First-principles data

- GaRhS₃ (Pnma, no. 62): HSE06 computed smallest direct band-gap energy E_g,dir 2.73 eV, computed E_g (with SOC) 2.67 eV
- Ba2MgGa2As4 (C2/m): r2SCAN+SOC SOC-corrected r2SCAN band gap 0.18 eV
- La₂MnIr₃Ge₄ (P-4m2, no. 115): r2SCAN n(Ir 5d) per atom summed over filled states 8.1, occupied Ir 5d band centre relative to E_F -2.82 eV, n(Ge 4s) per atom summed over filled states 1.4, occupied Ge 4s band centre relative to E_F -9.17 eV, n(Ge 4p) per atom summed over filled states 2.9, occupied Ge 4p band centre relative to E_F -3.56 eV
- Ta2CoRh5 (Pbam): r2SCAN n(Ta 5d) per atom summed over filled states 3.8, occupied Ta 5d band centre relative to E_F -3.36 eV, n(Co 3d) per atom summed over filled states 7.7, occupied Co 3d band centre relative to E_F -2.35 eV, n(Rh 4d) per atom summed over filled states 8.2, occupied Rh 4d band centre relative to E_F -3.07 eV
- Na(C₂H₅O₂N)(NO₃) (Cc, no. 9): r2SCAN+SOC VB spin splitting 0.00 meV, magnitude of the conduction-band spin splitting 0.00 meV
- Na₂U₂HfSe₆ (C2/m, no. 12): r2SCAN+rVV10 Hf quadrupolar coupling constant C_Q (absolute value) 425 MHz, highest pure quadrupole resonance frequency of hafnium 88.0 MHz
- Tb₂Pd₂In (P4/mbm, no. 127): r2SCAN (remark: metallic, and in good metals electrons carry most of the heat) electron thermal conductivity k_e at 300 K (WF law) 21 W/(m·K), K/μ 2.64, longitudinal sound velocity 3.79 km/s, sound velocity v_T (shear mode) 1.90 km/s, Debye-averaged speed of sound 2.13 km/s, Debye temperature 227 K, κ_L,min 0.54 W/(m·K)
- CrO(PO4) (Cc): r2SCAN+U average Bader charge of Cr 2.21 e, average Bader charge of P 3.90 e, average Bader charge of O -1.22 e